DFT results

- amorphous oxide of Ga and Zn in the atomic ratio 1:5, Zn atom (bonded to 4 O; 3.23 Å from the defect) at interstitial H (charge -1; as H on metal; nearest metals Zn at 1.6 Å, Zn at 1.8 Å, Zn at 3.1 Å, Zn at 3.2 Å and Ga at 3.3 Å): DFT-r2SCAN (remark: such values missed their lab check; a learned potential made the glass; usually not the lowest form at this charge) nuclear quadrupole coupling constant C_Q of ⁶⁷Zn -18.9 MHz, asymmetry parameter η of the electric field gradient tensor 0.73
- a-InGaZnO (In:Ga:Zn = 2:3:1), Zn atom (bonded to 4 O; 3.67 Å from the defect) at an O vacancy holding two H (charge 0; as two H on metals; the missing O was bonded to 1 In and 2 Ga; nearest metals In at 1.9 Å, Ga at 2.0 Å, Ga at 2.5 Å, Ga at 3.2 Å and Ga at 3.6 Å): HSE06 on r²SCAN geometries (remark: such values missed their lab check; a learned potential made the glass; includes a lasting rearrangement of the glass) nuclear quadrupole coupling constant C_Q of ⁶⁷Zn 20.4 MHz
- amorphous oxide of In and Zn in the atomic ratio 1:3, Zn atom (bonded to 4 O; 2.64 Å from the defect) at an O vacancy holding one H (charge +1; as H on metal; the missing O was bonded to 1 In and 3 Zn; nearest metals Zn at 1.8 Å, In at 2.1 Å, Zn at 2.5 Å, Zn at 2.6 Å and Zn at 2.9 Å): HSE06 on r²SCAN geometries (remark: such values missed their lab check; a learned potential made the glass) nuclear quadrupole coupling constant C_Q of ⁶⁷Zn 29.8 MHz
- amorphous In-Ga-Zn oxide (In:Ga:Zn = 1:2:1), Zn atom (bonded to 4 O at 1.89 to 2.00 Å), defect-free, quenched sample 7: HSE06 on r²SCAN geometries (remark: such values missed their lab check; a learned potential made the glass) nuclear quadrupole coupling constant C_Q of ⁶⁷Zn 38.7 MHz
- amorphous oxide of In and Zn in the atomic ratio 2:1, Zn atom (bonded to 4 O; 3.73 Å from the defect) at an O vacancy holding two H (charge 0; as two H on metals; the missing O was bonded to 4 In; nearest metals In at 2.1 Å, In at 2.3 Å, In at 2.4 Å, In at 2.8 Å and Zn at 3.7 Å): LAK on r²SCAN geometries (remark: such values missed their lab check; a learned potential made the glass) nuclear quadrupole coupling constant C_Q of ⁶⁷Zn 26.2 MHz
- a-InGaZnO (In:Ga:Zn = 3:1:1), Zn atom (bonded to 4 O; 2.57 Å from the defect) at an O vacancy (charge +2; the missing O was bonded to 2 In and 2 Zn; nearest metals In at 2.0 Å, In at 2.2 Å, Zn at 2.6 Å, Zn at 2.9 Å and Zn at 3.1 Å): HSE06 on r²SCAN geometries (remark: such values missed their lab check; a learned potential made the glass; includes a lasting rearrangement of the glass) nuclear quadrupole coupling constant C_Q of ⁶⁷Zn 28.1 MHz
- amorphous oxide of Ga and Zn in the atomic ratio 1:2, Zn atom (bonded to 5 O; 3.91 Å from the defect) at an O vacancy holding one H (charge -1; as H on metal; the missing O was bonded to 1 Ga and 2 Zn; nearest metals Zn at 1.5 Å, Ga at 1.6 Å, Zn at 1.9 Å, Ga at 3.2 Å and Zn at 3.2 Å): LAK on r²SCAN geometries (remark: such values missed their lab check; a learned potential made the glass; metals trap two of the electrons, and in HSE06 such forms are almost never as stable as charge +1) nuclear quadrupole coupling constant C_Q of ⁶⁷Zn -30.7 MHz
- amorphous oxide of In and Zn in the atomic ratio 1:2, Zn atom (bonded to 4 O; 3.85 Å from the defect) at an O vacancy holding one H (charge +1; as H on metal; the missing O was bonded to 1 In and 3 Zn; nearest metals Zn at 1.7 Å, In at 1.9 Å, Zn at 2.2 Å, Zn at 2.7 Å and In at 3.3 Å): HSE06 on r²SCAN geometries (remark: such values missed their lab check; a learned potential made the glass; the sign means little, as η is near 1) nuclear quadrupole coupling constant C_Q of ⁶⁷Zn 12.8 MHz
- amorphous oxide of Ga and Zn in the atomic ratio 1:1, Zn atom (bonded to 6 O; to 5 O without the defect; 2.46 Å from the defect) at interstitial H (charge -1; as a hydroxyl; nearest metals Zn at 2.2 Å, Zn at 2.5 Å, Ga at 2.7 Å, Ga at 2.8 Å and Ga at 3.0 Å): HSE06 on r²SCAN geometries (remark: such values missed their lab check; a learned potential made the glass; metals trap two of the electrons) nuclear quadrupole coupling constant C_Q of ⁶⁷Zn 23.5 MHz
- amorphous InGaZnO4, Zn atom (with a share of the trapped electrons; neighbours O at 2.08, 2.08, 2.08 and 2.30 Å; nearest metal Zn at 2.53 Å; 1.79 Å from the defect) at an O vacancy with one H 3.5 Å away (charge -1; as H on metal; the missing O was bonded to 3 In and 1 Zn; the metals nearest to the vacant site are Zn at 1.5 Å, Zn at 1.7 Å, Zn at 1.8 Å, Zn at 2.4 Å and Zn at 3.2 Å): HSE06 on r²SCAN geometries (remark: such values missed their lab check; a learned potential made the glass; metals trap two of the electrons, and in HSE06 such forms are almost never as stable as charge +1; includes a lasting rearrangement of the glass) nuclear quadrupole coupling constant C_Q of ⁶⁷Zn 14.3 MHz, asymmetry parameter η of the electric field gradient tensor 0.20
- amorphous oxide of In and Zn in the atomic ratio 1:5, Zn atom (bonded to 4 O at 1.91 to 2.04 Å) (the lower in coupling of 2 such), sample 4, generated by quenching, no defect introduced: HSE06 on r²SCAN geometries (remark: such values missed their lab check; a learned potential made the glass) nuclear quadrupole coupling constant C_Q of ⁶⁷Zn 16.3 MHz
- amorphous In-Ga-Zn oxide (In:Ga:Zn = 1:3:6), Zn atom (neighbours O at 1.90, 1.96, 2.03 and 2.06 Å; nearest metal Ga at 2.75 Å; 2.36 Å from the defect) at interstitial H (charge +1; as a hydroxyl; nearest metals Zn at 2.4 Å, Zn at 2.4 Å, Zn at 2.6 Å, Ga at 2.8 Å and Zn at 2.8 Å): DFT-r2SCAN (remark: such values missed their lab check; a learned potential made the glass; includes a lasting rearrangement of the glass; the sign means little, as η is near 1) nuclear quadrupole coupling constant C_Q of ⁶⁷Zn 23.4 MHz, asymmetry parameter η of the electric field gradient tensor 0.93
- a-InGaZnO (In:Ga:Zn = 2:1:3), Zn atom (bonded to 3 O; 3.81 Å from the defect) at interstitial H (charge +1; as a hydroxyl; nearest metals Zn at 2.4 Å, Zn at 2.4 Å, In at 2.5 Å, In at 2.6 Å and In at 2.7 Å): LAK on r²SCAN geometries (remark: such values missed their lab check; a learned potential made the glass) nuclear quadrupole coupling constant C_Q of ⁶⁷Zn 45.9 MHz
- a-InGaZnO (In:Ga:Zn = 1:1:2), Zn atom (bonded to 5 O at 2.03 to 2.43 Å), sample 8, generated by quenching, no defect introduced: HSE06 on r²SCAN geometries (remark: such values missed their lab check; a learned potential made the glass) nuclear quadrupole coupling constant C_Q of ⁶⁷Zn 29.1 MHz
- amorphous oxide of In and Zn in the atomic ratio 5:1, Zn atom (bonded to 5 O at 1.94 to 2.25 Å), sample 5, generated by quenching, no defect introduced: DFT-r2SCAN (remark: such values missed their lab check; a learned potential made the glass) nuclear quadrupole coupling constant C_Q of ⁶⁷Zn -21.0 MHz, asymmetry parameter η of the electric field gradient tensor 0.29
- amorphous In-Zn oxide (In:Zn = 1:1), Zn atom (bonded to 4 O; 3.92 Å from the defect) at an O vacancy holding one H (charge +1; as H on metal; the missing O was bonded to 3 In; nearest metals In at 1.9 Å, In at 2.3 Å, In at 2.6 Å, Zn at 3.3 Å and Zn at 3.3 Å): DFT-r2SCAN (remark: such values missed their lab check; a learned potential made the glass; includes a lasting rearrangement of the glass) nuclear quadrupole coupling constant C_Q of ⁶⁷Zn 35.1 MHz, asymmetry parameter η of the electric field gradient tensor 0.19
- amorphous In-Ga-Zn oxide (In:Ga:Zn = 1:3:2), Zn atom (bonded to 5 O at 1.96 to 2.24 Å), defect-free, quenched sample 6: HSE06 on r²SCAN geometries (remark: such values missed their lab check; a learned potential made the glass) nuclear quadrupole coupling constant C_Q of ⁶⁷Zn -18.7 MHz
- a-InGaZnO (In:Ga:Zn = 3:2:1), Zn atom (bonded to 4 O; 2.67 Å from the defect) at interstitial H (charge +1; as a hydroxyl; nearest metals In at 2.3 Å, In at 2.5 Å, In at 2.6 Å, Zn at 2.7 Å and In at 2.8 Å): HSE06 on r²SCAN geometries (remark: such values missed their lab check; a learned potential made the glass) nuclear quadrupole coupling constant C_Q of ⁶⁷Zn -20.2 MHz
- a-InGaZnO (In:Ga:Zn = 1:4:1), Zn atom (bonded to 4 O; 3.13 Å from the defect) at an O vacancy holding one H (charge -1; as H on metal; the missing O was bonded to 1 In, 1 Ga and 1 Zn; nearest metals Zn at 2.2 Å, Ga at 2.2 Å, In at 2.5 Å, Ga at 2.8 Å and Zn at 3.1 Å): LAK on r²SCAN geometries (remark: such values missed their lab check; a learned potential made the glass; it may ionize in a larger cell; metals trap two of the electrons, and in HSE06 such forms are almost never as stable as charge +1) nuclear quadrupole coupling constant C_Q of ⁶⁷Zn -17.9 MHz
- amorphous In-Ga-Zn oxide (In:Ga:Zn = 10:1:1), Zn atom (bonded to 4 O; 3.41 Å from the defect) at an O vacancy (charge +2; the missing O was bonded to 4 In; nearest metals In at 2.1 Å, In at 2.2 Å, In at 2.5 Å, In at 2.6 Å and Zn at 3.4 Å): HSE06 on r²SCAN geometries (remark: such values missed their lab check; a learned potential made the glass) nuclear quadrupole coupling constant C_Q of ⁶⁷Zn 22.8 MHz
- amorphous In-Ga-Zn oxide (In:Ga:Zn = 1:1:4), Zn atom (bonded to 4 O at 1.96 to 2.00 Å), defect-free, quenched sample 6: HSE06 on r²SCAN geometries (remark: such values missed their lab check; a learned potential made the glass) nuclear quadrupole coupling constant C_Q of ⁶⁷Zn -19.6 MHz
- a-InGaZnO (In:Ga:Zn = 5:1:6), Zn atom (bonded to 4 O at 1.92 to 2.12 Å), sample 6, generated by quenching, no defect introduced: HSE06 on r²SCAN geometries (remark: such values missed their lab check; a learned potential made the glass) nuclear quadrupole coupling constant C_Q of ⁶⁷Zn 40.3 MHz
- amorphous oxide of Ga and Zn in the atomic ratio 2:1, Zn atom (bonded to 4 O at 1.93 to 2.02 Å), sample 3, generated by quenching, no defect introduced: DFT-r2SCAN (remark: such values missed their lab check; a learned potential made the glass) nuclear quadrupole coupling constant C_Q of ⁶⁷Zn 23.6 MHz, asymmetry parameter η of the electric field gradient tensor 0.32